Simulation summary

Task: estimate the r2SCAN meta-GGA result for Zr3VCo2 (Fmm2).
Answer: mean Zr–neighbor distance (15 nearest neighbors) 3.060 angstrom